DFT results

Q: What does DFT (PBEsol) give for the band of the antisymmetric C-H stretch of CH3 bonded to C (4 modes per cell) at the reacting site after the step O-H* + Ru(EtCp)(dmpd) → O-Ru(dmpd)* + EtCpH (dmpd = 2,4-dimethylpentadienyl) on Q³ α-cristobalite SiO2(101) surface (4.9 SiOH nm⁻²) (cell area 1.6 nm²) (remark: not checked against measurements; the product may have lower forms)?
A: The IIR per cell (E ⊥ surface) is 7.2 km/mol.

Task: estimate the rev-vdW-DF2 result for the band of the bend of CH bonded to two C and Ir (mixed with the C-C stretch of CH bonded to two C and Ir; the highest in wavenumber of 5 such; 2 modes per cell) at the reacting site after the step RuCp2 → Ru(C5H5)* + C5H5* on Ir(111) with no preadsorbed species (cell area 1.0 nm²) (remark: not checked against measurements; the product may have lower forms).
Answer: IIR per cell (E ⊥ surface) 0.1 km/mol

Task: estimate the r²SCAN+rVV10 result for the band of the symmetric C-H stretch of CH3 bonded to C (2 modes per cell) at the reacting site after the step ZnEt2 → ZnEt* + Et* on Ru(0001) with no preadsorbed species (cell area 1.0 nm²) (remark: not checked against measurements; the product may have lower forms).
Answer: IIR per cell (E ⊥ surface) 13 km/mol

Q: What does rev-vdW-DF2 give for the band of the antisymmetric Mo-F stretch of F bonded to Mo (mixed with the Mo-O stretch of OH bonded to Hf and Mo; one mode per cell) at the reacting site after the step O-MoF5* + H2O → O-MoF4(OH)* + HF (earlier: MoF6 binds at O-H and loses F as HF) on hydroxylated m-HfO2(-111) (2.3 terminal OH and 2.3 μ-OH per nm²) (cell area 1.3 nm²) (remark: not checked against measurements; other bonds also changed, which the equation doesn't show; the product may have lower forms)?
A: The IIR per cell (E ⊥ surface) is 0.8 km/mol.

Task: estimate the DFT (PBEsol) result for the band of the Al-O stretch of OH bonded to Al and In (one mode per cell) at the reacting site before the step O-AlCl2* + H2O → O-AlCl(OH)* + HCl (earlier: AlCl3 monomer binds at O-H and loses Cl as HCl) on amorphous InGaZnO4 with 6.9 OH/nm² (cell area 1.2 nm²) (remark: not checked against measurements; one small patch, and a learned potential made the glass; rough, from few k-points).
Answer: infrared band strength per cell, summed over the two in-plane axes 160 km/mol

Task: estimate the rev-vdW-DF2 result for the band of the symmetric Rh-C stretch of C bonded to O and three Rh (mixed with the skeletal bend at Rh bonded to C and 9 Rh; motion of the slab's own bonds; one mode per cell) at the reacting site after the step CoCp(CO)2 → Co(C5H5)(CO)* + CO* on Rh(111) with no preadsorbed species (cell area 1.0 nm²) (remark: not checked against measurements; the product may have lower forms).
Answer: IIR per cell (E ⊥ surface) 0.0 km/mol

Task: estimate the r²SCAN+rVV10 result for the band of the C-H stretch of CH bonded to two C and three Mo (the lower in wavenumber of 2 such; one mode per cell) at the reacting site after the step Pt(MeCp)Me3 → Pt(MeCp)Me2* + Me* on Mo(110) with no preadsorbed species (cell area 1.1 nm²) (remark: not checked against measurements; other bonds also changed, which the equation doesn't show; the product may have lower forms).
Answer: IIR per cell (E ⊥ surface) 0.1 km/mol

Q: What does r²SCAN+rVV10 give for the band of the symmetric N-H stretch of weakly hydrogen-bonded NH2 bonded to Si (one mode per cell) at the reacting site after the step N-HfCl3* + N2H4 → N-HfCl2(NHNH2)* + HCl (earlier: HfCl4 binds at N-H and loses Cl as HCl) on β-Si3N4(0001) with 6.0 NH2 and 6.0 NH per nm² (1.5 nm² cell) (remark: not checked against measurements; the product may have lower forms)?
A: The IIR per cell (E ⊥ surface) is 4.5 km/mol.

Task: estimate the r²SCAN+rVV10 result for the band of the rock of CH3 bonded to N (mixed with the antisymmetric deformation of CH3 bonded to N; the highest in wavenumber of 3 such; 4 modes per cell) at the reacting site after the step Hf(NMe2)4 → Hf(NMe2)3* + NMe2* on Al(111) with no preadsorbed species (cell area 1.1 nm²) (remark: not checked against measurements; the product may have lower forms).
Answer: IIR per cell (E ⊥ surface) 12 km/mol

Q: What does r²SCAN+rVV10 give for the band of the C-C stretch of CH3 bonded to C (the lower in wavenumber of 2 such; one mode per cell) at the reacting site after the step AsH2C(CH3)3(g) → AsHC(CH3)3* + H* (at two bonded surface atoms (bare Al and bare As)) on AlAs(110), clean (cell area 1.4 nm²) (remark: not checked against measurements; the product may have lower forms)?
A: The IIR per cell (E ⊥ surface) is 0.4 km/mol.

Task: estimate the rev-vdW-DF2 result for the band of the bend of OH bonded to two Al (the highest in wavenumber of 4 such; 4 modes per cell) at the reacting site after the step O-H* + MoF6 → O-MoF5* + HF on hydroxyl-terminated α-Al2O3(0001) (15.3 μ-OH/nm²) (cell area 1.4 nm²) (remark: not checked against measurements; the product may have lower forms).
Answer: IIR per cell (E ⊥ surface) 34 km/mol

Task: estimate the DFT (PBEsol) result for the band of the O-H stretch of OH bonded to Si (one mode per cell) at the reacting site after the step O-H* + O-MoO2Cl* → (O)2MoO2* + HCl (earlier: MoO2Cl2 binds at O-H and loses Cl as HCl) on Si(100)-(2×1), with one OH and one H on each dimer, and every OH on the same side of the row (1.2 nm² cell) (remark: not checked against measurements; the product may have lower forms).
Answer: IIR per cell (E ⊥ surface) 27 km/mol

Task: estimate the DFT (PBEsol) result for the band of the bend of GeH bonded to Ge and two Si (2 modes per cell) at the reacting site after the step O-H* + SiMe3(NMe2) → O-SiMe3* + HNMe2 on Si0.5Ge0.5(100), with OH on each dimer's Si and H on its Ge, on alternate sides of the row (1.2 nm² cell) (remark: not checked against measurements; one random arrangement of the alloy; the product may have lower forms; rough, from few k-points).
Answer: infrared band strength per cell, summed over the two in-plane axes 760 km/mol

Task: estimate the DFT (PBEsol) result for the band of the Hf-O stretch of O bonded to Hf and two W (mixed with the W-O stretch of O bonded to Hf and two W; one mode per cell) at the reacting site after the step HfCl4 → HfCl3* + Cl* on O/W(110) (2×1), 0.5 ML in threefold hollow sites (cell area 1.1 nm²) (remark: not checked against measurements; the product may have lower forms).
Answer: IIR per cell (E ⊥ surface) 30 km/mol

Task: estimate the r²SCAN+rVV10 result for the band of the antisymmetric C-H stretch of CH3 bonded to Si (6 modes per cell) at the reacting site after the step SiMe3(NMe2) → SiMe3* + NMe2* on bare InP(110) (1.5 nm² cell) (remark: not checked against measurements; the product may have lower forms).
Answer: IIR per cell (E ⊥ surface) 13 km/mol

Q: What does rev-vdW-DF2 give for the band of the rock of BH2 bonded to two Ge (mixed with the twist of BH2 bonded to two Ge; one mode per cell) at the reacting site after the step B2H6(g) → BH3* + BH3(g) (at two bonded surface atoms (bare Ge and bare Ge)) on Ge(110) surface with all other sites capped by H (cell area 1.4 nm²) (remark: not checked against measurements; the product may have lower forms)?
A: The IIR per cell (E ⊥ surface) is 0.0 km/mol.